Simulation summary

Formula, Space group, Method, Cell volume per atom [Å^3/atom]
LiInSe2, "P3m1, #156", r2SCAN, 26.4